At the r2SCAN on r2SCAN+rVV10 geometries level, a free-standing (-111) film of 6 cation layers cut from monoclinic (P21/c) HfO2 (bare, doped with 2 Dy for Hf and 1 O vacancy per 44 Å² cell, dopants in the outermost cation layer) (remark: not checked against measurements) shows a solution energy (taking up bixbyite Dy2O3 and giving off monoclinic HfO2) of -0.369 eV per Dy and a change in vacuum-level offset upon doping (face nearer the dopants minus far face) of -1.09 eV.